Computed values

1. a-Hf₂Si₂O₅N₂, one Ar atom, at one cell's bottleneck, in a ring of 3 Hf, 1 Si, 3 N and 1 O atoms, centred 2.22 Å from the nearest atom of the undisturbed glass, closest contact Ar to N 2.50 Å: r2SCAN+rVV10 (remark: a learned potential made the glass) jump length across the barrier 3.8 angstrom, max net atomic shift over the hop (glass atoms only) 0.4 angstrom, single-hop migration barrier from the shallower site (coarser settings) 1.97 eV, activation energy for that single hop out of the deeper well (coarser computational settings) 2.31 eV
2. amorphous SnO2, one N2 molecule, at one cell's bottleneck, in a ring of 5 Sn and 5 O atoms, centred 1.75 Å from the nearest atom of the undisturbed glass, closest contact N to O 2.25 Å: r2SCAN+rVV10 (remark: a learned potential made the glass; bonds of the glass change; for the intact gas, which may also react with the glass) jump length across the barrier 5.9 angstrom, max net atomic shift over the hop (glass atoms only) 1.5 angstrom, single-hop migration barrier from the shallower site (coarser settings) 2.29 eV, activation energy for that single hop out of the deeper well (coarser computational settings) 3.45 eV
3. a-SiOₓ (x = 1.75, Si₄₀O₇₀ model), one triplet O2 molecule, at one cell's bottleneck, in a ring of 7 Si and 7 O atoms, centred 1.9 Å from the nearest atom of the undisturbed glass, closest contact O to O 2.48 Å: r2SCAN+rVV10 (remark: the glass is a bond-switching model; the search can miss sites where the gas takes an electron or reacts) jump length across the barrier 7.4 angstrom, max net atomic shift over the hop (glass atoms only) 0.1 angstrom, single-hop migration barrier from the shallower site (coarser settings) 1.10 eV, activation energy for that single hop out of the deeper well (coarser computational settings) 1.14 eV